{"formula": "β-Si3N4(10-10) (clean surface)", "case": "etch step CCl4(g) → CCl3 (near the surface, with no covalent bond to it) + Cl (on 1 Si), with the surface's N-Si and N-Si parted (CCl4 breaking its C-Cl bond), 1.32 nm² supercell", "xc": "rev-vdW-DF2//r2SCAN+rVV10", "remark": "not checked against measurements; a lower product lies off this path", "reaction energy (from the separated reactants to the product) [eV]": -2.08}
{"formula": "compacted SiO2 glass", "case": "reaction Si-O + HCl → Si-Cl + H-O of one molecule with one Si-O bond, attack on Si bonded to 4 O, cleaving one typical 1.62 Å bond to O that bridges 2 Si at 139°", "xc": "PBE0-D3(BJ) on r2SCAN+rVV10 geometries", "remark": "the same calculation in r2SCAN+rVV10 missed its lab check on reaction energies; the glass is a bond-switching model; the attacked bond doesn't fully break", "reaction energy (from the free gas and the empty glass, negative if favourable) [eV]": 1.90}
{"formula": "SiH2I2(ads) → SiHI2(ads) + H(ads) on Mo3Si(110) (Si termination, Br precoverage 7.4 nm⁻²)", "case": "1.35 nm² surface supercell", "xc": "RPBE//rev-vdW-DF2", "remark": "not checked against measurements; the layer rearranges into a higher form than its reference, and a lower one may exist; an adsorbed state may be short-lived", "reaction energy (each species adsorbed separately) [eV]": 1.82}
{"formula": "Si(001)-2×1 surface terminated by a top layer of Ge, otherwise free of adsorbates", "case": "reaction SnH2* → SnH* + H* (decomposition of an adsorbed fragment; the group's H moves to a surface Ge atom that is two bonds from its site) bridging the two atoms of one dimer (Ge and Ge), 2.36 nm² surface cell", "xc": "r2SCAN+rVV10", "remark": "not checked against measurements", "reaction energy [eV]": -0.49}
{"formula": "borophosphosilicate glass (BPSG) with 3 B and 2 P atoms per 14 Si atoms (Si28B6P4O75 cell)", "case": "reaction Si-O + HBr → Si-Br + H-O of one molecule with one Si-O bond, single reaction site chosen for low E_product, 1.6 Å bond, first shell of attacked Si: 4 O, of leaving O: 1 B and 1 Si, θ(Si–O–B) = 140°", "xc": "r2SCAN on r2SCAN+rVV10 geometries", "remark": "the same calculation in r2SCAN+rVV10 missed its lab check on reaction energies; the glass is a bond-switching model", "reaction energy (from the free gas and the empty glass, negative if favourable) [eV]": 0.15}
{"formula": "reaction Al(N(CH3)2)2F* → Al(N(CH3)2)F* + N(CH3)2* on Al-terminated D023-ZrAl3(110)", "xc": "optB88-vdW//rev-vdW-DF2", "remark": "this method puts whole depositions too far uphill", "reaction energy (each species adsorbed separately) [eV]": -0.07}
{"formula": "elementary step MoO2I2* → MoO2I* + I* on C-covered Mo(110) with 8.9 preadsorbed C atoms per nm²", "case": "1.12 nm² surface supercell", "xc": "RPBE//rev-vdW-DF2", "remark": "this method puts whole depositions too far uphill; the surface itself rearranges; the layer rearranges into a higher form than its reference, and a lower one may exist; it may split as it lands; the layer has a lower arrangement that the search missed; may include a further rebuilding of the surface", "reaction energy (each species adsorbed separately) [eV]": -0.22}
{"formula": "*Co(CH3C(O)CC(CH3)O)(acac) → *Co(acac) + *CH3C(O)CC(CH3)O over CoSi2(110) (Co/Si termination, acac = acetylacetonate)", "case": "acac: acetylacetonate", "xc": "r2SCAN+rVV10//rev-vdW-DF2", "remark": "this method puts whole depositions too far uphill; the surface itself rearranges", "reaction energy (each species adsorbed separately) [eV]": -1.98}
{"formula": "AlHI* → AlI* + H* on Al/Cu-terminated θ-CuAl2(101)", "xc": "rev-vdW-DF2", "remark": "this method puts whole depositions too far uphill", "reaction energy (each species adsorbed separately) [eV]": -0.19}
{"formula": "Si(001)-(2×1) with SB steps having rebonded edges and H passivation away from the reaction site", "case": "reaction SiCl3* + H* → SiCl2* + HCl(g) (elimination from an adsorbed fragment; the group's Cl leaves with the other site's H, and its Si atom bonds to that site) at two neighbouring rebonded atoms at a step's foot (Si-SiCl3 and Si-H), surface cell area 4.73 nm²", "xc": "RPBE//r2SCAN+rVV10", "remark": "not checked against measurements", "reaction energy (to the separated products) [eV]": 1.55}
{"formula": "surface reaction HCOOH* → HCOO* + H* over Ru(0001) in the presence of 2.5 adsorbed acac groups per nm²", "case": "1.59 nm² cell, acac: acetylacetonate", "xc": "optB88-vdW//rev-vdW-DF2", "remark": "not checked against measurements", "reaction energy (each species adsorbed separately) [eV]": -1.37}
{"formula": "otherwise clean Ge(001)-2×1", "case": "reaction SbH* → Sb* + H* (decomposition of an adsorbed fragment; the group's H moves to a surface Ge atom that is three or more bonds from its site) bridging neighbouring atoms of two dimers in one row (Ge and Ge), 2.56 nm² cell", "xc": "r2SCAN+rVV10", "remark": "not checked against measurements", "reaction energy [eV]": -0.40}
{"formula": "*CH3CCH2 → *CH2CCH2 + *H on the Hf/N-terminated HfN(100) facet", "xc": "RPBE//rev-vdW-DF2", "remark": "not checked against measurements", "reaction energy (each species adsorbed separately) [eV]": -0.12}
{"formula": "loss of one Cl atom from adsorbed SiCl2F2 to the surface, forming SiClF2* and Cl*, on Si-terminated Mo5Si3(110)", "xc": "optB88-vdW//rev-vdW-DF2", "remark": "not checked against measurements", "reaction energy (each species adsorbed separately) [eV]": -1.38}
{"formula": "dissociation of adsorbed SiH3N(CH3)2 to adsorbed N(CH3)2 and SiH3 on Sc/Si-terminated ScSi(010) (c < a < b setting)", "xc": "rev-vdW-DF2", "remark": "not checked against measurements", "reaction energy (each species adsorbed separately) [eV]": -0.15}
{"formula": "CCCHO* → CCCO* + H* on Rh(100)", "xc": "rev-vdW-DF2", "remark": "not checked against measurements", "reaction energy (each species adsorbed separately) [eV]": 0.11}
{"formula": "(0001) surface of AlN with 3/4 of the first-layer aluminum atoms bonded to OH and 1/4 to H2O", "case": "etch step *Al + *OH + HCl(g) → *Al-Cl + H2O(g) (HCl turning OH into H2O), 1.00 nm² supercell", "xc": "RPBE//r2SCAN+rVV10", "remark": "not checked against measurements; other bonds change too; the polar slab has an unscreened field; the surface is metastable, as it has a lower form", "reaction energy (from the separated reactants to the separated products) [eV]": -0.13, "reaction energy (from the separated reactants to the adsorbed products, before desorption) [eV]": 0.52}
{"formula": "reaction HCOOH* → HCO* + OH* on Ir(211) precovered with 1.6 (MeCp) per nm²", "case": "1.82 nm² surface supercell", "xc": "RPBE//rev-vdW-DF2", "remark": "not checked against measurements", "reaction energy (each species adsorbed separately) [eV]": -0.81}
{"formula": "SiHBr2* dissociation to SiHBr* + Br* over the hexagonal MoSi2(10-11) surface with Si termination", "xc": "RPBE//rev-vdW-DF2", "remark": "not checked against measurements; the surface itself rearranges; a bond is so stretched that an adsorbate may be little more than its pieces", "reaction energy (each species adsorbed separately) [eV]": -0.60}
{"formula": "Si3H8* → SiH3SiHSiH3* + H* on Co/Si-terminated CoSi(100) with 2.6 acac per nm²", "case": "1.56 nm² cell, acac: acetylacetonate", "xc": "rev-vdW-DF2", "remark": "not checked against measurements; an adsorbate has partly split; it may split as it lands", "reaction energy (each species adsorbed separately) [eV]": -0.17}
{"formula": "the reaction Ni(tmeda)Cl2* → Ni(CH3N(CH2)CH2CH2N(CH3)CH3)Cl2* + H* on Al-terminated Ni2Al3(10-11)", "case": "tmeda: tetramethylethylenediamine", "xc": "r2SCAN+rVV10//rev-vdW-DF2", "remark": "this method puts whole depositions too far uphill; may be bound too weakly, as this method favours another spin", "reaction energy (each species adsorbed separately) [eV]": -0.28}
{"formula": "transfer of one phosphorus atom from adsorbed Mo(NH3)P to the Mo/N-terminated β-Mo2N(001) surface to leave adsorbed Mo(NH3)", "xc": "RPBE//rev-vdW-DF2", "remark": "this method puts whole depositions too far uphill", "reaction energy (each species adsorbed separately) [eV]": 0.17}
{"formula": "clean In2O3(111) slab with the bixbyite structure", "case": "ligand transfer O* + TaF5 → O-TaF4* + F*, which hands F to a top In atom (originally bonded to 5 O), surface unit cell of 1.78 nm²", "xc": "RPBE//r2SCAN+rVV10", "remark": "not checked against measurements; the ligand ends on another atom", "reaction energy (from the separated reactants to the product) [eV]": -0.35}
{"formula": "non-crystalline MgSiO3", "case": "reaction Mg-O + HCl → Mg-Cl + H-O of one molecule with one Mg-O bond, at one representative 1.92 Å Mg–O bond, attacked Mg coordinated by 6 O, leaving O by 1 Si and 2 Mg at 127° and 128° to that bond", "xc": "r2SCAN on r2SCAN+rVV10 geometries", "remark": "the same calculation in r2SCAN+rVV10 missed its lab check on reaction energies; a learned potential made the glass; other bonds change too; the search is unsure in glasses with a metal; the molecule falls apart with no barrier; includes a lasting rearrangement of the glass", "reaction energy (from the free gas and the empty glass, negative if favourable) [eV]": 0.29}